Simulation summary

- tetragonal PtNi3Y2As4 (space group P-4m2): HSE06 calculated band gap 0.0 eV
- monoclinic Ce2CaK3S6 (space group C2/m): r2SCAN+rVV10 calculated band gap 0.0 eV
- monoclinic Nd3PrCe2N6 (space group C2/m): r2SCAN (remark: 4f levels left out) calculated band gap 0.0 eV
- monoclinic NiCoP2O8 (space group P21/m): r2SCAN+U calculated band gap 0.4 eV